compound & symmetry & theory & density ρ [g/cm3] & energy relative to competing phases [meV/atom] & energy of cohesion [eV per atom] \\
\hline
Au2SbAsTe2 & Cc & r2SCAN+rVV10 & 8.92 & 6 & 3.13 \\